Computed values

A lattice vacancy next to an interstitial hydrogen atom (V(Si)–H(i)) in Si (charge 0, spin 1/2, about Cs symmetry, nucleus: Si with 4 Si at 2.36 Å, 3.8 Å from the atom with the most spin) was studied in HSE06 (remark: the isotropic part lacks core polarization), where its weakest principal silicon-29 hyperfine coupling equals -22.2 MHz, its middle principal silicon-29 HFC value by magnitude equals -23.2 MHz and its ²⁹Si HF tensor principal value Aii (largest in magnitude) equals -37.1 MHz.
Within transition-state theory on optB88-vdW//r2SCAN+rVV10, (tert-butylimido)tris(dimethylamido)tantalum adsorbed on a full inhibitor layer of (dimethylamino)trimethylsilane (bound by SiMe3(NMe2) → SiC5H14N* + ½ H2; 1.9 per nm²), less one molecule per cell, on Ru(0001) (clean surface) (cell footprint 1.57 nm²) (remark: not checked against measurements; with estimated vibrations) is found to have an activation energy for molecular desorption from the Arrhenius equation at 250 °C of 2.02 eV, a log10 of the rate coefficient for molecular desorption in s⁻¹ at 150 °C of -0.5, a log10 of the rate coefficient for molecular desorption in s⁻¹ at 250 °C of 4.2 and a log10 of the rate coefficient for molecular desorption in s⁻¹ at 350 °C of 7.3.
Within r2SCAN+rVV10, the reaction Hf(NMe2)4 → Hf(NMe2)3* + NMe2* (dissociative adsorption) on bare β-Si3N4(0001) (1.50 nm² cell) (remark: not checked against measurements) is found to have a precursor-state adsorption energy before reaction (negative = bound) of -6.26 eV.
SiH(CH3)3* → Si(CH3)3* + H* on Cu(111) was studied in harmonic transition-state theory on optB88-vdW//rev-vdW-DF2 (remark: the same calculation in rev-vdW-DF2 missed its lab check on barriers), where its log10 of the rate constant of the forward reaction in s⁻¹ at 200 °C equals 8.7, its log10 of the rate constant of the forward reaction in s⁻¹ at 300 °C equals 9.3, its log10 of the rate constant of the forward reaction in s⁻¹ at 400 °C equals 9.7, its log10(k_rev/s⁻¹) at 300 °C, per site at unit coverages equals 9.6 and its common logarithm of the reaction probability per molecule striking the surface from the gas at 300 °C equals -0.9.